formula; symmetry; case; method; remark; result
reaction (CH3)2NNH2* → N(CH3)2* + NH2* on Ru(0001) precovered with 1.3 dmpd per nm²; -; 1.59 nm² cell, dmpd: 2,4-dimethylpentadienyl; optB88-vdW//rev-vdW-DF2; the same calculation in rev-vdW-DF2 missed its lab check on clean surfaces' barriers; activation energy (Ea) relative to the adsorbed reactant state 0.47 eV
oxidation of the Si–H bond in the silicon cluster model SiH(SiH3)F–H by aqueous H2O2; -; microsolvated by 3 additional H2O, c(etchant) = 1 mol/L, oxidation in multiple steps; LC-ωPBE-D3(BJ)/SMD//B3LYP-D4; "this method missed its lab check; the change with temperature is unreliable"; log₁₀(k_TST/s⁻¹) per bond (80 °C, [etchant] = 1 M) -8.1
a Si vacancy with added H near the interface of pseudomorphic Si0.5Ge0.5 on Si(001); -; 3.4 Å into the Si from interface 1; HISS; "one site in one model; the same calculation in HSE06 missed its lab check"; Et − Ev (0/-1), Si0.5Ge0.5 0.59 eV
complex of Nb(CH3O)5 with atomic oxygen that precedes the gas-phase abstraction yielding Nb(CH3O)4(HCHO) and OH; -; 2S+1 = 3; ωB97X-D3(BJ); -; "ΔS(298 K, 1 bar) relative to separated reactants -119.4 J/(mol K); d(Nb–O) of the additional bond between the reactants 2.05 Å; Mayer bond order (MBO) of the additional Nb–O bond linking the reactants 0.69; r(O–O) for the extra bond between the two reactant fragments 2.19 Å; oxygen–oxygen Mayer bond order for the additional bond joining the two reactants 0.27; overall charge on the first reactant's atoms by Hirshfeld (stockholder) partitioning 0.19 e"
2H-aluminum nitride; -; germanium–vacancy defect pair (GeAl–VAl), charge 0, spin 1, about C1 symmetry, nucleus: N with 3 Al at 1.87 Å, 3.47 Å from the atom with the most spin; r²SCAN on HSE06 geometries; -; "e²Qq/h (¹⁴N) 4.77 MHz; net unpaired spin inside the atomic Voronoi polyhedron 0.723 electrons"
splitting of surface-bound CH3CH(CH3)NCCH2 into surface-bound CH3C(CH3)NCCH2 and one hydrogen adatom on the nickel/silicon-terminated (010) face of NiSi (b the shortest axis, c the longest); -; -; rev-vdW-DF2; this method missed its lab check; "activation energy (Ea) relative to the adsorbed reactant state 0.91 eV; transition-state energy relative to the gas-phase reactant -1.99 eV"
P63mc 4H-SiC with 1.56% substitution of Si by Tl (7.6×10²⁰ cm⁻³); -; neutral impurity under periodic boundary conditions, hexagonal-layer site surrounded by 4 C, site-symmetry group 3m, cell held at the undoped r2SCAN lattice, without spin-orbit coupling; HSE06 on r²SCAN geometries; "not checked against measurements; another form is close in energy, and other methods may prefer it; the valence band edge is ill-defined"; "theoretical mean energy of the second-lowest minority-spin in-gap impurity band relative to the VBM 0.47 eV; theoretical bottom of the second-lowest minority-spin impurity band in the gap above the valence band edge 0.45 eV; theoretical E_top of the second-lowest minority-spin gap impurity band, referenced to EV 0.55 eV; filling of the second-lowest spin-minority impurity band within the gap 24 %; share of the second-lowest minority-spin impurity band in the gap residing on Tl 15 %; weight of the second-lowest minority-spin in-gap impurity band on the atoms neighboring Tl 32 %"
the reaction SiH3N(CH3)2* → N(CH3)2* + SiH3* on Si-terminated C54-TiSi2(111) precovered with 8.8 Si per nm²; -; 1.36 nm² cell; optB88-vdW//rev-vdW-DF2; "the same calculation in rev-vdW-DF2 missed its lab check on clean surfaces' barriers; it binds differently on the clean surface; the clean surface's value is doubtful"; change in transition-state energy from the clean surface, with both energies relative to the gas 0.36 eV
interstitial H in amorphous In-Zn oxide (In:Zn = 1:3); -; mean over 3 sites with 3 Zn around the site; DFT-HSE06; "a learned potential made the glass; not checked against measurements; in r2SCAN it would probably ionise first at some sites; a larger cell would probably lower r2SCAN's barrier at some sites"; lowest elementary-step migration energy of metal-bound H to another metal, charge -1 0.49 eV
low-density amorphous InGaZnO4 (4.75 g/cm³); -; "interstitial H (charge 0; as H on metal; nearest metals Zn at 1.6 Å, In at 2.1 Å, Zn at 3.2 Å, In at 3.5 Å and Ga at 3.6 Å)"; DFT-HSE06; "not checked against measurements; a learned potential made the glass; the structure isn't a minimum in HSE06"; energy relative to the average of the two neighboring charge states, positive if this configuration is never stable, with only the hydride counted at -1 2.23 eV
AlH(N(CH3)2)* decomposition to AlH* and N(CH3)2* on the aluminum-terminated (10-11) surface of Ni2Al3; -; -; harmonic transition-state theory on r²SCAN+rVV10//rev-vdW-DF2; the same calculation in rev-vdW-DF2 missed its lab check on barriers; "log10 of the forward rate constant in s⁻¹ at 200 °C 5.2; log10 of the forward rate constant in s⁻¹ at 300 °C 6.6; log10 of the forward rate constant in s⁻¹ at 400 °C 7.6; log10 of the reverse rate constant in s⁻¹ at 300 °C, per site at unit coverages 4.8"
diamond (carbon); -; magnesium–nitrogen defect pair (MgC–NC), most stable geometry for each charge state; DFT-HSE06; -; "change in defect formation energy at -1.5% volumetric strain under hydrostatic deformation, charge state +1, Fermi level at the VBM 434 meV; change in defect formation energy at +1.5% volumetric strain under hydrostatic deformation, charge state +1, Fermi level at the VBM -427 meV; formation energy shift for q = +1 at EF = EV under -2% in-plane biaxial strain on (001), energetically preferred orientation 1112 meV; formation energy shift for q = +1 at EF = EV under +2% in-plane biaxial strain on (001), energetically preferred orientation -791 meV; change in defect formation energy at -1% strain under uniaxial stress along [110] for charge state +1, most favorable orientation, Fermi level at the VBM 258 meV; change in defect formation energy at +1% strain under uniaxial stress along [110] for charge state +1, most favorable orientation, Fermi level at the VBM -226 meV"
bare CoSi2(111), ending in a Si-Co-Si trilayer; -; ordered monolayer of the carboxylic acid C9H18O2 (R-COOH → RCOO* + ½ H2, R = octyl); rev-vdW-DF2; "not checked against measurements; a small difference, which magnifies errors"; ΔE per added molecule (3.28 → 4.10 molecules/nm², ΔE < 0 favorable) -3.0 eV
ordered Hf0.5Zr0.5O2; Pc; scandium–hydrogen defect pair (Sc_Hf–H_i), net magnetization 1 μB (q = +1), 0 μB (q = 0), metastable geometry for q = +1; DFT-HSE06; "the host also self-traps holes; such energies were too low in their lab check"; vertical photoionisation energy for hole release from charge state +1 1.79 eV
a-Ga-Zn-O (cation ratio Ga:Zn = 2:1); -; "Ga atom (bonded to 4 O; 2.40 Å from the defect) at an O vacancy holding one H (charge +1; as H on metal; the missing O was bonded to 2 Ga and 2 Zn; nearest metals Zn at 1.9 Å, Ga at 1.9 Å, Zn at 2.4 Å, Ga at 2.4 Å and Zn at 3.4 Å)"; DFT-r2SCAN; "not checked against measurements; a learned potential made the glass; without the cell's charged background, about 0.2 eV higher per unit of positive charge; with the core hole its sign may differ"; "initial-state Ga 1s core-level binding energy shift relative to the Ga average in the defect-free film 0.59 eV; Ga 1s BE shift (initial state only, same atom, defective minus pristine) 0.46 eV"
β-Si3N4(0001) with respective NH2 and NH surface densities of 6.0 and 6.0 nm⁻²; -; reaction N-H* + ZrCp(NMe2)3 → N-Zr(NMe2)3* + CpH (first ligand exchange), periodic cell with a 1.50 nm² cross section; r²SCAN+rVV10; -; "ε_HOMO of the starting slab relative to the vacuum level -4.24 eV; lowest unoccupied eigenvalue of the slab prior to the step (E_vac = 0) -0.54 eV; E_HOMO (slab, vs. vacuum, after reaction, any gas product removed) -4.35 eV; E_LUMO − E_vac of the slab after reaction, with any gaseous byproduct removed -0.74 eV"
platinum; Fm-3m; shear plane (110), shear direction [1-10], remaining stresses zero; DFT-r2SCAN; "a lower, probably false magnetic state was set aside; past the first instability in r2SCAN"; "change in volume when sheared to 21% strain 0.9 %; change in volume when sheared to 22.8% strain 0.9 %; change in volume when sheared to 24.5% strain 1.0 %"
hexagonal germania; -; boron dopant on a germanium site (BGe); DFT-HSE06; -; displacement of B from the lattice site in charge state 0 0.60 Å
amorphous InGaZnO_x (In/Ga/Zn molar ratio 3/1/1); -; "O atom (bonded to 2 In and 2 Zn; 3.93 Å from the defect) at an O vacancy with one H 2.9 Å away (charge -1; as H on metal; the missing O was bonded to 2 In, 1 Ga and 1 Zn; the metals nearest to the vacant site are In at 1.4 Å, Ga at 1.7 Å, In at 2.5 Å, Zn at 2.5 Å and In at 3.6 Å)"; DFT-r2SCAN; "not checked against measurements; a learned potential made the glass; metals trap two of the electrons, and in HSE06 such forms are almost never as stable as charge +1; without the cell's charged background, about 0.2 eV higher per unit of positive charge; with the core hole its sign may differ"; "initial-state O 1s core-level binding energy shift relative to the O average in the defect-free film 0.03 eV; O 1s BE shift (initial state only, same atom, defective minus pristine) 0.04 eV"
Sn–O bond-breaking reaction of HF with the Sn(OH)3-OSn(OH)2CH3 cluster (Sn-oxo photoresist model) in water; -; with 3 extra explicit water molecules and 1 M etchant, route where the new group first attaches to the metal; ωB97M-V/C-PCM//B3LYP-D4; "this method missed its lab check; the change with temperature is unreliable; the metal has fewer neighbors than in many solids, so may react far more easily than its film; the metal may hold too few waters; ωB97M-V's barriers on metals are below measured ones; forms with a further bridge, which can be much lower, were left out"; log₁₀(k_TST/s⁻¹) per bond (80 °C, [etchant] = 1 M) 7.4
amorphous In-Ga-Zn oxide (In:Ga:Zn = 5:1:6); -; "In atom (with a share of the trapped electrons; neighbours O at 2.10, 2.29 and 2.31 Å; nearest metal In at 3.26 Å; 1.68 Å from the defect) at an O vacancy with one H 3.2 Å away (charge -1; as H on metal; the missing O was bonded to 1 In, 1 Ga and 1 Zn; the metals nearest to the vacant site are In at 1.7 Å, In at 2.0 Å, In at 2.3 Å, Zn at 2.3 Å and Zn at 3.7 Å)"; DFT-r2SCAN; "not checked against measurements; a learned potential made the glass; the structure isn't a minimum in HSE06; metals trap two of the electrons, and in HSE06 such forms are almost never as stable as charge +1; without the cell's charged background, about 0.2 eV higher per unit of positive charge; with the core hole its sign may differ"; "initial-state In 1s core-level binding energy shift relative to the In average in the defect-free film 0.45 eV; In 1s BE shift (initial state only, same atom, defective minus pristine) 0.10 eV"
hydroxylated wz-ZnO(0001) (5.6 μ-OH nm⁻²); -; "surface Zn atom (bonded to 4 O, and to O of the adsorbate; 1.1 Å below the adsorbate-free surface's top heavy atom; one of 4 alike) beside reacted HCOOH (split into OH (on Zn) and CHO (on O and Zn)), adsorption density 0.92 nm⁻²"; r²SCAN+rVV10; "the slab has an unscreened polarization field; other products may be lower"; "shortest Zn–O bond length 2.00 Å; distance from Zn to its farthest bonded O neighbor 2.25 Å; zinc–oxygen bond distance to the adsorbate 2.11 Å"
adsorbate-free Mo(110) surface; -; ordered monolayer of the thiol C6HF5S (R-SH → RS* + ½ H2, R = pentafluorophenyl), 4.09 molecules per square nanometre, with 2 in the computational cell; rev-vdW-DF2; "this kind of calculation missed its lab check; such changes were mostly too negative"; ΔΦ 0.21 eV
Σ5 (210)[001] symmetric tilt boundary in fcc Cu containing interstitial C; -; boundary decorated with one C atom per 0.14 nm², elongated along its normal at 0 K with the cross-section held fixed, bicrystal cell of 30 sites, smallest width 3.6 Å, interboundary distance 12 Å, strain computed from the undecorated bicrystal's length; DFT-r2SCAN; -; "distance between the Cu–Cu neighbours stretched most by the load at 0% strain 2.57 Å; centre-to-nearest-nucleus radius of the biggest void at 0% elongation 1.8 Å"